{"formula": "monoclinic TiIrP", "sg": "#11", "xc": "r2SCAN meta-GGA", "formation energy [eV per atom]": -1.11}
{"formula": "tetragonal Sn3Sb2As", "sg": "#139", "case": "121Sb Mössbauer spectrum", "xc": "r2SCAN+rVV10", "isomer shift against InSb (Sb) [mm/s]": -1.29, "quadrupole coupling (Sb) [mm/s]": 0.30, "field gradient Vzz (Sb) [×10²¹ V/m²]": -0.69, "field gradient's asymmetry (Sb)": 0.00}
{"formula": "monoclinic Zn2Ga3", "sg": "#12", "xc": "r2SCAN meta-GGA", "mean Bader basin volume (Zn) [Å³]": 15.1, "mean Bader basin volume (Ga) [Å³]": 17.4}
{"formula": "orthorhombic Pt2CdGe", "sg": "#59", "xc": "r2SCAN meta-GGA", "formation energy [eV per atom]": -0.47}
{"formula": "tetragonal LaCoIrP2", "sg": "#119", "xc": "r2SCAN meta-GGA", "mean Bader charge (La) [e]": 1.52, "mean Bader charge (Co) [e]": 0.24, "mean Bader charge (Ir) [e]": -0.61, "mean Bader charge (P) [e]": -0.58}
{"formula": "monoclinic In2SBr", "sg": "#12", "xc": "r2SCAN+rVV10", "electron mass within layers [m_e]": 0.40, "electron density of states mass [m_e]": 0.60, "effective density of conduction states at 300 K [per cm³]": 1.2e+19, "distance to the next conduction band [eV]": 0.45, "hole mass [m_e]": 0.79, "hole mass within layers [m_e]": 1.5}
{"formula": "orthorhombic LiAg3O2", "sg": "#72", "xc": "r2SCAN meta-GGA", "hole mass (along c) [m_e]": 0.38, "hole mass (along a) [m_e]": 0.79, "hole mass (along b) [m_e]": 3.2}
{"formula": "monoclinic FrNiNbO2F4", "sg": "#5", "xc": "r2SCAN+U", "quadrupole coupling size (Nb) [MHz]": 106, "highest NQR line (Nb) [MHz]": 16.9}
{"formula": "orthorhombic Nb2WAu", "sg": "#65", "xc": "r2SCAN meta-GGA", "reflectance (450 nm) [%]": 56, "reflectance (550 nm) [%]": 61, "reflectance (633 nm) [%]": 62, "reflectance (650 nm) [%]": 63}
{"formula": "Ra(OH)Br", "sg": "Pnma", "xc": "r2SCAN meta-GGA", "electron effective mass [electron masses]": 0.34}
{"formula": "tetragonal AgBiOSe", "sg": "#129", "xc": "r2SCAN meta-GGA", "bulk over shear modulus": 2.43, "longitudinal sound speed [km/s]": 3.73, "transverse sound speed [km/s]": 1.92, "mean sound speed [km/s]": 2.15, "Debye temperature [K]": 240, "minimum lattice thermal conductivity [W/(m K)]": 0.59}
{"formula": "triclinic C9H11N3O2S", "sg": "#2", "xc": "r2SCAN+rVV10", "mean Bader basin volume (C) [Å³]": 9.2, "mean Bader basin volume (H) [Å³]": 4.9, "mean Bader basin volume (O) [Å³]": 16.2, "mean Bader basin volume (N) [Å³]": 12.4, "mean Bader basin volume (S) [Å³]": 30.8}
{"formula": "trigonal GdHoAg2O4", "sg": "#164", "xc": "r2SCAN meta-GGA", "remark": "4f levels left out", "computed band gap [eV]": 2.83}
{"formula": "tetragonal GdZnSn2", "sg": "#129", "xc": "r2SCAN meta-GGA", "states at the Fermi level per eV per atom of its element (Gd 5d)": 0.53, "states at the Fermi level per eV per atom of its element (Gd 4f)": 0.044, "states at the Fermi level per eV per atom of its element (Zn 3d)": 0.009, "states at the Fermi level per eV per atom of its element (Sn 5s)": 0.034, "states at the Fermi level per eV per atom of its element (Sn 5p)": 0.34}
{"formula": "rhombohedral LiTlPb2Br6", "sg": "#146", "xc": "r2SCAN+rVV10", "nearest neighbours (Li–Br) [Å]": 2.78, "nearest neighbours (Pb–Br) [Å]": 2.97, "nearest neighbours (Tl–Br) [Å]": 3.17}
{"formula": "Mg3AsN", "sg": "R-3c", "xc": "r2SCAN meta-GGA", "computed least direct gap slope with log volume [eV]": 0.08, "hydrostatic bulk modulus [GPa]": 93.4}
{"formula": "tetragonal HfZr2InN", "sg": "#123", "xc": "r2SCAN meta-GGA", "field gradient Vzz (Hf) [×10²¹ V/m²]": -52.4, "field gradient's asymmetry (Hf)": 0.00, "quadrupole coupling size (Hf) [MHz]": 4266, "highest NQR line (Hf) [MHz]": 914, "field gradient Vzz (Zr) [×10²¹ V/m²]": -12.4, "field gradient's asymmetry (Zr)": 0.11}
{"formula": "tetragonal Sc5PtCu4", "sg": "#123", "xc": "r2SCAN meta-GGA", "volume [Å³ per atom]": 17.1}
{"formula": "cubic TaMnRuGa", "sg": "#216", "xc": "r2SCAN meta-GGA", "states at the Fermi level [per eV per atom]": 0.49}
{"formula": "monoclinic Na2MgRhO4", "sg": "#10", "xc": "r2SCAN meta-GGA", "formation energy [eV per atom]": -1.80}
{"formula": "La6Mg23As", "sg": "Fm-3m", "xc": "r2SCAN meta-GGA", "volume [Å³ per atom]": 26.2}
{"formula": "cubic quadruple perovskite SrMn7O12", "xc": "r2SCAN+U", "computed whole band gap of the insulating spin [eV]": 3.80}
{"formula": "AgPdTi2F11", "sg": "C2/m", "xc": "r2SCAN meta-GGA", "field gradient Vzz (Ag) [×10²¹ V/m²]": 7.05, "field gradient's asymmetry (Ag)": 0.63, "field gradient Vzz (Ti) [×10²¹ V/m²]": -5.45, "field gradient's asymmetry (Ti)": 0.82, "quadrupole coupling size (Ti) [MHz]": 32.5, "highest NQR line (Ti) [MHz]": 6.47}
{"formula": "orthorhombic Cs2HgSe2", "sg": "#55", "xc": "r2SCAN+rVV10", "mean Bader basin volume (Cs) [Å³]": 39.3, "mean Bader basin volume (Hg) [Å³]": 38.5, "mean Bader basin volume (Se) [Å³]": 41.2}
{"formula": "tetragonal Zr5H8", "sg": "#87", "xc": "r2SCAN meta-GGA", "unscreened plasma energy of free electrons [eV]": 3.35, "least unscreened plasma energy over polarisations [eV]": 3.20, "lowest plasmon [eV]": 18.13, "plasmonic quality −ε1/ε2 at 633 nm": 0.02, "sunlight absorbed by an opaque piece [%]": 47, "daylight through a 10 nm film [%]": 31}
{"formula": "rhombohedral Rb4HgBi2", "sg": "#166", "xc": "HSE06 hybrid DFT", "computed least direct gap [eV]": 0.98, "computed band gap with spin-orbit coupling [eV]": 0.49, "computed least direct gap with spin-orbit coupling [eV]": 0.49}
{"formula": "tetragonal Sr2Rh3PtSb4", "sg": "#115", "xc": "r2SCAN meta-GGA", "width of hyperbolic range [eV]": 0.00, "mean interband ε2 from 800 to 2500 nm": 32}
{"formula": "tetragonal NaAgCoBr4", "sg": "#82", "xc": "r2SCAN+U+rVV10", "formation energy [eV per atom]": -0.85}
{"formula": "Ni2PtGe4", "sg": "R-3m", "xc": "r2SCAN meta-GGA", "field gradient Vzz (Ni) [×10²¹ V/m²]": -0.80, "field gradient's asymmetry (Ni)": 0.00, "quadrupole coupling size (Ni) [MHz]": 3.12, "highest NQR line (Ni) [MHz]": 1.56}
{"formula": "trigonal AgNi2Te3", "sg": "#164", "xc": "r2SCAN meta-GGA", "interband ε2 (3 eV)": 8.3, "interband ε2 (5 eV)": 6.9}
{"formula": "orthorhombic ScZrSe2", "sg": "#44", "xc": "r2SCAN meta-GGA", "formation energy [eV per atom]": -1.61}
{"formula": "triclinic Li3FeV(PO4)2(OH)2", "sg": "#1", "xc": "r2SCAN+U", "energy above hull [meV/atom]": 38, "density [g/cm³]": 3.17}